Simulation summary

With DFT (r2SCAN), we obtain for TiMoSi3C5 (P3m1, no. 156) an a-axis length of 3.134 angstrom, a length of lattice vector c of 13.41 angstrom, a mass density of 4.194 g/cc and an average nearest-neighbor distance of 1.920 angstrom. Calculations on NaLi3Cl3Br (Pm-3m, no. 221) with DFT (r2SCAN) yield an electron band mass of 0.42 m₀. With DFT-PBEsol, we obtain for LiNO2 (Imm2, no. 44) a ΔEf of -0.98 eV per atom. Measurements on LiNO2 (phase not stated) find a formation enthalpy of -372.4 kJ/mol (298 K). Calculations on MnMo3Co4 (I4/mmm, no. 139) with DFT-PBEsol yield a mass density of 10.03 g/cc, an average nearest-neighbor distance of 2.567 angstrom, an a-axis length of 5.142 angstrom, a length of lattice vector c of 7.246 angstrom, a mean separation ⟨d⟩ between molybdenum and its 12 closest neighbors of 2.568 angstrom and a mean separation ⟨d⟩ between manganese and its 12 closest neighbors of 2.568 angstrom.